HSE06 ΔSCF on r2SCAN+rVV10 geometries gives a surface Si atom (bonded to 3 O, and to S of the adsorbate; 1.7 Å below the adsorbate-free surface's top heavy atom) beside the adsorbed product of the step OH* + EtSH → SEt* + H2O on a-SiO2 with OH coverage of 4.1 nm⁻² (surface coverage 0.69 nm⁻²) (remark: its lab check passed, but had no case like this; one small patch, and a learned potential made the glass; the surface is metastable, as it has a lower form; the product may have lower forms) a core-level Si 2p3/2 binding energy (from the vacuum level of the adsorbate-free surface, calibrated to one measured line) of 108.43 eV and a core-level Si 2p3/2 binding-energy shift (relative to the substrate's own line) of -0.48 eV.